First-principles data

According to RPBE, HfO2 [P21/c] (baddeleyite structure, axes a < b < c, β = 100°, in tension along [10-1], other stresses relaxed) (remark: not checked against measurements; the functionals may not fail in the same way; the crystal gives way abruptly) has an engineering strain at the peak of the tensile stress–strain curve of 5.6 %. At the r2SCAN+rVV10 level, an O atom (bonded to C, and to Ir of the surface; one of 2 alike) of intact adsorbed W(CO)6 on adsorbate-free Ir (111) facet (areal coverage of 0.98 per square nanometer) (remark: at best metastable, as a reacted form is lower) shows a length of the O–C bond of 1.22 Å, a length of the O-Ir bond to the substrate of 2.22 Å and a Δz above the uppermost heavy atom of the adsorbate-free surface of 2.2 Å. According to HSE06 on r2SCAN geometries, an O atom (bonded to 1 In, 1 Ga and 1 Zn; 3.29 Å from the defect) at interstitial H (charge +1; as a hydroxyl; nearest metals Ga at 2.5 Å, Ga at 2.6 Å, Ga at 2.7 Å, In at 2.8 Å and Zn at 2.8 Å) in amorphous InGaZnO₄ cooled from the melt at 270 K/ps (remark: such values missed their lab check; a learned potential made the glass) has a ¹⁷O quadrupolar coupling constant C_Q of 4.28 MHz. According to rev-vdW-DF2, an adlayer of CuCp on Al-terminated θ-CuAl2(001) (A = 1.46 nm²) has a work function Φ at 0.7 nm⁻² of 3.98 eV, an average Bader charge per adsorbate at a coverage of 0.7 nm⁻² of -1.10 e, a work function Φ at 1.4 nm⁻² of 3.98 eV, an average Bader charge per adsorbate at a coverage of 1.4 nm⁻² of -1.08 e, a work function Φ at 2.1 nm⁻² of 3.99 eV and an average Bader charge per adsorbate at a coverage of 2.1 nm⁻² of -1.06 e. According to LAK on r2SCAN geometries, an O atom (bonded to 4 Zn; 3.00 Å from the defect) at an O vacancy holding one H (charge +1; as H on metal; the missing O was bonded to 1 In and 3 Zn; nearest metals Zn at 1.6 Å, Zn at 2.3 Å, In at 2.3 Å, Zn at 2.9 Å and Zn at 3.6 Å) in amorphous oxide of In and Zn in the atomic ratio 1:2 (remark: such values missed their lab check; a learned potential made the glass; includes a lasting rearrangement of the glass) has a ¹⁷O quadrupolar coupling constant C_Q of 2.28 MHz. At the r2SCAN with semicore states level, an O atom (bonded to 1 In, 1 Ga and 1 Zn at 1.87 to 2.12 Å) in amorphous In-Ga-Zn oxide (In:Ga:Zn = 1:3:6) (defect-free, quenched sample 1) (remark: such values missed their lab check; a learned potential made the glass) shows a ¹⁷O quadrupolar coupling constant C_Q of 4.53 MHz. According to ωB97X-D3(BJ), gaseous MoMeCl3⁻ (quartet, anion of: trichloro(methyl)molybdenum) has a maximum Cl-Mo-Cl angle of 147 degrees. According to r2SCAN + T-matrix and Boltzmann transport, the point defect Ga_Al in α-aluminum oxide (off-centre Ga configuration, q = -2, n_def = 1 × 10^20 cm^-3, phonon–electron scattering omitted, directional avg.) (remark: this method missed its lab check on dopants that give free carriers; the defect's scattering is probably a little low; may not be converged in the phonon mesh) has a lattice thermal conductivity κL at 300 K including only the force-constant perturbation of the defect of 29.6 W m-1 K-1.